According to r2SCAN+rVV10, BNbPd (No. 63) has a bulk elastic modulus of 249 GPa.

At the r²SCAN level, Cu in an interstitial position (Cu_{i}) in Ge3SiTi4 (No. 11) shows a Cu binding energy (one added atom) of -2.00 eV, a ΔV_rel(Cu_i) of 14.8 Å^3 and a ΔM_tot of the cell on adding one Cu atom of 0.00 Bohr magnetons.

According to RPBE, the (102) face of Cu6Si2Zr (No. 123) has a γ_surf of 1.25 J/m^2.

According to r²SCAN, HfBi2 (Pnnm) has a ΔE_f of -0.16 eV atom⁻¹.

According to r²SCAN, Ca4HfN4 (No. 2) has a density of 4.34 g cm⁻³, a signed distance to the hull of all other phases (positive above) of -16 meV atom⁻¹ and a cohesive energy of 5.11 eV atom⁻¹.

According to r²SCAN, the (331) surface of Tb2PdAg (Fm-3m) has a γ_surf of 1.12 J/m^2.

According to RPA, on RPBE's structures, the (011) surface of ScZr2N2 (Immm) has a RPA adsorption energy of CO of -2.52 eV.

At the r²SCAN level, Y12Bi3SbO28 (C2/m) shows an ion-clamped dielectric constant (r²SCAN) of 4.28.

According to r2SCAN+U+rVV10, MgMnO3 ilmenite has an atomic volume of 9.6 A^3/atom.

According to r²SCAN, the (20-1) surface of ZrTi4N (C2/c) (slab: large) has an OH adsorption energy (r2SCAN) of -2.848 eV.

At the r2SCAN+rVV10 level, Bi4SnTe7 (P-3m1) shows a G-modulus of 20 GPa and an E of 49 GPa.

According to r²SCAN, the (001) face of Cu2HgS3SeSn (No. 8) has a γ_surf of 0.32 J/m^2.